| compound | space group | theory | result | experiment |
|---|---|---|---|---|
| NaH | Fm-3m | B3LYP | calculated E$_{g}$ 5.49 eV | - |
| zincblende aluminium phosphide | - | HSE06+D3 | static dielectric constant ε$_{0}$ 9.2 | static permittivity 9.8 (zincblende) |